Calculated properties

According to HSE06 ΔSCF on r2SCAN+rVV10 geometries, a C atom (in a molecule with no bond to the surface; bonded to 3 H and N; one of 4 alike) of intact adsorbed Hf(NEtMe)4 on NH2- and NH-covered beta-phase Si3N4(0001) (6.0 and 6.0 per nm², respectively) (θ = 0.67 nm⁻²) (remark: not checked against measurements) has a core-level C 1s binding-energy shift (relative to C bonded to 3 H and N in gaseous Hf(NEtMe)4, a mean over 4 such atoms) of -1.16 eV.

According to HSE06 ΔSCF on r2SCAN+rVV10 geometries, a C atom (in a molecule with no bond to the surface; bonded to H, N and C; one of 2 alike) of intact adsorbed pyrrole on amorphous HfO2 with 6.7 OH per nm² (coverage 0.84 per nm²) (remark: not checked against measurements; one small patch, and a learned potential made the glass) has a core-level C 1s binding-energy shift (relative to C bonded to H, N and C in gaseous pyrrole) of -0.84 eV.

At the r2SCAN ΔSCF on r2SCAN+rVV10 geometries level, a C atom (bonded to 3 H and C; one of 6 alike) of intact adsorbed Al(iBu)3 on surface-hydroxylated (0001) α-Al2O3 (areal density of bridging OH = 15.3 nm⁻²) (θ = 0.73 nm⁻²) (remark: not checked against measurements) shows a core-level C 1s binding-energy shift (relative to C bonded to 3 H and C in gaseous Al(iBu)3, a mean over 6 such atoms) of -1.59 eV, an initial-state part of the C 1s shift (relative to C bonded to 3 H and C in gaseous Al(iBu)3, a mean over 6 such atoms) of -0.85 eV and a final-state (screening) part of the C 1s shift (relative to C bonded to 3 H and C in gaseous Al(iBu)3, a mean over 6 such atoms) of -0.74 eV.

At the r2SCAN ΔSCF on r2SCAN+rVV10 geometries level, a C atom (in a molecule with no bond to the surface; bonded to 3 H and C; one of 3 alike) of intact adsorbed tBuNH2 on a-SiO2 functionalized with OH at 4.1 groups/nm² (θ = 0.69 nm⁻²) (remark: not checked against measurements; one small patch, and a learned potential made the glass; the surface is metastable, as it has a lower form; at best metastable, as a reacted form is lower) shows a core-level C 1s binding-energy shift (relative to C bonded to 3 H and C in gaseous tBuNH2) of -0.31 eV, an initial-state part of the C 1s shift (relative to C bonded to 3 H and C in gaseous tBuNH2) of 0.40 eV and a final-state (screening) part of the C 1s shift (relative to C bonded to 3 H and C in gaseous tBuNH2) of -0.71 eV.

At the PBEsol ΔSCF on r2SCAN+rVV10 geometries level, a C atom (bonded to H, 2 C and Mo, and to Ru of the surface; C-C 1.43 Å, C-Mo 2.38 Å, C-surface Ru 2.49 Å) of intact adsorbed Mo(C6H6)2 on pristine Ru(0001) (θ = 0.99 nm⁻²) (remark: not checked against measurements; partly dissociated, with a bond stretched by over 18%; at best metastable, as a reacted form is lower) shows a core-level C 1s binding-energy shift (relative to C bonded to H, 2 C and Mo in gaseous Mo(C6H6)2, after adding the adsorbate-free surface's work function) of -0.22 eV.